Computed values

With GGA-PBE, we obtain for WVSi2 (space group Pmc21) a volume of 14 Å³ per atom.